## In2AlGaP3As [Pmm2]
MACE-MPA-0 (machine-learned potential) results
mixing energy relative to In2Al2P3As and In2Ga2P3As in the Pmm2 structure: 5.355 meV atom⁻¹